DFT results

[LAK on r2SCAN geometries] amorphous In-Ga-Zn oxide (In:Ga:Zn = 3:2:1), O atom (bonded to 3 In at 2.06 to 2.23 Å), defect-free, quenched sample 8 (remark: such values missed their lab check; a learned potential made the glass): ¹⁷O quadrupolar coupling constant C_Q = 5.44 MHz
[HSE06 on r2SCAN geometries] amorphous In-Ga-Zn-O (In:Ga:Zn = 1:4:1), O atom (bonded to 1 In and 2 Ga; 3.22 Å from the defect) at an O vacancy (charge 0; the missing O was bonded to 3 In and 1 Ga; nearest metals Ga at 1.6 Å, In at 1.8 Å, In at 2.6 Å, In at 2.7 Å and Ga at 3.2 Å) (remark: such values missed their lab check; a learned potential made the glass): ¹⁷O quadrupolar coupling constant C_Q = 3.99 MHz
[r2SCAN] amorphous In-Ga-Zn-O (In:Ga:Zn = 4:1:1), O atom (bonded to 2 In, 1 Ga and 1 Zn; 3.14 Å from the defect) at interstitial H (charge -1; as a hydroxyl; nearest metals Zn at 2.3 Å, In at 2.6 Å, In at 2.6 Å, Zn at 2.9 Å and In at 3.0 Å) (remark: such values missed their lab check; a learned potential made the glass; it may ionize in a larger cell; metals trap two of the electrons, and in HSE06 such forms are almost never as stable as charge +1): ¹⁷O quadrupolar coupling constant C_Q = -1.54 MHz, η_Q = 0.31
[LAK on r2SCAN geometries] amorphous Ga2O3, O atom (bonded to 3 Ga; 3.99 Å from the defect) at interstitial H (charge +1; as a hydroxyl; nearest metals Ga at 2.4 Å, Ga at 2.5 Å, Ga at 2.7 Å, Ga at 3.0 Å and Ga at 3.5 Å) (remark: such values missed their lab check; a learned potential made the glass; includes a lasting rearrangement of the glass): ¹⁷O quadrupolar coupling constant C_Q = 5.11 MHz
[HSE06 on r2SCAN geometries] amorphous Ga-Zn oxide (Ga:Zn = 2:1), O atom (bonded to 2 Ga and 1 Zn; 3.97 Å from the defect) at an O vacancy holding one H (charge -1; as H on metal; the missing O was bonded to 2 Ga and 1 Zn; nearest metals Ga at 1.7 Å, Zn at 2.0 Å, Ga at 2.5 Å, Zn at 3.0 Å and Ga at 3.1 Å) (remark: such values missed their lab check; a learned potential made the glass; metals trap two of the electrons): ¹⁷O quadrupolar coupling constant C_Q = 6.39 MHz
[HSE06 on r2SCAN geometries] amorphous In-Ga-Zn-O (In:Ga:Zn = 1:2:1), O atom (bonded to 2 Ga and 1 Zn; 3.51 Å from the defect) at interstitial H (charge +1; as a hydroxyl; nearest metals Ga at 2.4 Å, Zn at 2.6 Å, Ga at 2.7 Å, Ga at 3.3 Å and In at 3.4 Å) (remark: such values missed their lab check; a learned potential made the glass): ¹⁷O quadrupolar coupling constant C_Q = 4.73 MHz
[r2SCAN] amorphous In-Zn mixed oxide with a molar In-to-Zn ratio of 1:3, O atom (bonded to 1 In and 2 Zn; to 1 In and 3 Zn without the defect; 2.95 Å from the defect) at an O vacancy with one H 3.5 Å away (charge -1; as H on metal; the missing O was bonded to 1 In and 3 Zn; the metals nearest to the vacant site are Zn at 1.5 Å, Zn at 2.0 Å, Zn at 2.1 Å, In at 2.1 Å and In at 3.5 Å) (remark: such values missed their lab check; a learned potential made the glass; it may ionize in a larger cell; metals trap two of the electrons, and in HSE06 such forms are almost never as stable as charge +1): ¹⁷O quadrupolar coupling constant C_Q = -2.97 MHz, η_Q = 0.82
[HSE06 on r2SCAN geometries] amorphous In-Zn mixed oxide with a molar In-to-Zn ratio of 2:1, O atom (bonded to 3 In and 1 Zn; 3.87 Å from the defect) at an O vacancy holding one H (charge -1; as H on metal; the missing O was bonded to 4 In; nearest metals In at 2.0 Å, In at 2.2 Å, In at 2.3 Å, In at 2.6 Å and Zn at 3.5 Å) (remark: such values missed their lab check; a learned potential made the glass; it may ionize in a larger cell; metals trap two of the electrons, and in HSE06 such forms are almost never as stable as charge +1; the sign means little, as η is near 1): ¹⁷O quadrupolar coupling constant C_Q = -3.34 MHz
[LAK on r2SCAN geometries] amorphous Ga-Zn mixed oxide with a molar Ga-to-Zn ratio of 5:1, O atom (bonded to 1 Ga and 2 Zn; 3.85 Å from the defect) at an O vacancy holding two H (charge +2; as one H on metal and a hydroxyl; the missing O was bonded to 3 Ga; nearest metals Ga at 1.6 Å, Ga at 2.6 Å, Ga at 3.0 Å, Ga at 3.3 Å and Ga at 3.3 Å) (remark: such values missed their lab check; a learned potential made the glass): ¹⁷O quadrupolar coupling constant C_Q = 4.82 MHz
[LAK on r2SCAN geometries] amorphous In-Ga oxide (In:Ga = 2:1), O atom (bonded to 2 In and 2 Ga; 3.44 Å from the defect) at interstitial H (charge -1; as a hydroxyl; nearest metals Ga at 2.6 Å, In at 2.7 Å, In at 2.7 Å, In at 2.8 Å and Ga at 3.0 Å) (remark: such values missed their lab check; a learned potential made the glass; it may ionize in a larger cell; metals trap two of the electrons, and in HSE06 such forms are almost never as stable as charge +1): ¹⁷O quadrupolar coupling constant C_Q = 1.81 MHz
[r2SCAN] amorphous In-Ga-Zn-O (In:Ga:Zn = 2:3:1), O atom (bonded to 2 Ga and 1 Zn; to 1 In, 2 Ga and 1 Zn without the defect; 2.80 Å from the defect) at interstitial H (charge +1; as a hydroxyl; nearest metals Ga at 2.5 Å, Ga at 2.6 Å, Ga at 2.6 Å, Zn at 2.7 Å and In at 2.8 Å) (remark: such values missed their lab check; a learned potential made the glass; the sign means little, as η is near 1): ¹⁷O quadrupolar coupling constant C_Q = -3.74 MHz, η_Q = 0.94
[LAK on r2SCAN geometries] amorphous Ga-Zn mixed oxide with a molar Ga-to-Zn ratio of 1:5, O atom (bonded to 4 Zn at 1.90 to 2.06 Å), defect-free, quenched sample 3 (remark: such values missed their lab check; a learned potential made the glass): ¹⁷O quadrupolar coupling constant C_Q = 2.17 MHz
[r2SCAN] amorphous In-Ga-Zn oxide (In:Ga:Zn = 1:3:2), O atom (bonded to 2 In and 2 Ga; 2.97 Å from the defect) (the lower in coupling of 2 such) at interstitial H (charge -1; as a hydroxyl; nearest metals Zn at 2.7 Å, Ga at 2.7 Å, Ga at 2.9 Å, In at 2.9 Å and Ga at 3.2 Å) (remark: such values missed their lab check; a learned potential made the glass; metals trap two of the electrons, and in HSE06 such forms are almost never as stable as charge +1): ¹⁷O quadrupolar coupling constant C_Q = -1.25 MHz, η_Q = 0.74
[r2SCAN] amorphous In-Ga mixed oxide with a molar In-to-Ga ratio of 1:2, O atom (bonded to 1 In and 2 Ga; 2.82 Å from the defect) at interstitial H (charge +1; as a hydroxyl; nearest metals Ga at 2.4 Å, In at 2.8 Å, Ga at 2.8 Å, In at 3.0 Å and Ga at 3.1 Å) (remark: such values missed their lab check; a learned potential made the glass): ¹⁷O quadrupolar coupling constant C_Q = 5.43 MHz, η_Q = 0.30
[r2SCAN] amorphous In-Ga-Zn oxide (In:Ga:Zn = 1:3:6), O atom (bonded to 4 Zn; 3.80 Å from the defect) at an O vacancy (charge 0; the missing O was bonded to 2 Ga and 1 Zn; nearest metals Ga at 1.5 Å, Ga at 1.6 Å, Zn at 2.4 Å, Ga at 3.3 Å and Zn at 3.5 Å) (remark: such values missed their lab check; a learned potential made the glass): ¹⁷O quadrupolar coupling constant C_Q = 1.70 MHz, η_Q = 0.45
[r2SCAN] amorphous In-Ga-Zn-O (In:Ga:Zn = 2:1:2), O atom (bonded to 2 In and 2 Zn; 3.71 Å from the defect) at an O vacancy holding one H (charge -1; as H on metal; the missing O was bonded to 1 Ga and 3 Zn; nearest metals Zn at 1.7 Å, Ga at 2.1 Å, Zn at 2.5 Å, Zn at 2.8 Å and In at 2.8 Å) (remark: such values missed their lab check; a learned potential made the glass; it may ionize in a larger cell; metals trap two of the electrons, and in HSE06 such forms are almost never as stable as charge +1): ¹⁷O quadrupolar coupling constant C_Q = 1.27 MHz, η_Q = 0.39